DFT results

* Fe3CoGe2 (space group P3m1): r2SCAN+rVV10 total magnetic moment per atom 1.39 μB/atom
* phosphorus(V) sulfide (space group Cc): r2SCAN+rVV10 total magnetic moment per atom 0.00 μB/atom
* Mn3ZrS5 (space group Pmmm): r2SCAN+rVV10 total magnetic moment per atom 0.00 μB/atom
* In3N (space group P-4m2): DFT (r2SCAN) total magnetic moment per atom 0.00 μB/atom
* YBiSnO6 (space group I4mm): r2SCAN+rVV10 total magnetic moment per atom 0.00 μB/atom
* Be3P2 (space group P42/nmc): DFT (r2SCAN) total magnetic moment per atom 0.00 μB/atom
* Nb2MoTe4 (space group P4/m): r2SCAN+rVV10 total magnetic moment per atom 0.00 μB/atom
* Co2ZrSe3 (space group P21/m): r2SCAN+rVV10 total magnetic moment per atom 0.39 μB/atom
* Au2SbO3 (space group C2/m): r2SCAN+rVV10 (remark: the magnetic order is undecided) total magnetic moment per atom 0.03 μB/atom
* La13Ti10OsO42 (space group R3): r2SCAN+U total magnetic moment per atom 0.00 μB/atom
* Al2WN4 (space group I-42d): DFT (r2SCAN) total magnetic moment per atom 0.00 μB/atom
* Ta5Co2C5 (space group I4/mmm): DFT (r2SCAN) (remark: the magnetic order is undecided) total magnetic moment per atom 0.28 μB/atom
* In2AlAsP2 (space group P63mc): r2SCAN+rVV10 total magnetic moment per atom 0.00 μB/atom
* ZrVTe4 (space group P-1): r2SCAN+rVV10 total magnetic moment per atom 0.37 μB/atom
* Co3B2 (space group P63/mmc): DFT (r2SCAN) total magnetic moment per atom 0.00 μB/atom
* LaHf3As4 (space group P-6m2): r2SCAN+rVV10 total magnetic moment per atom 0.00 μB/atom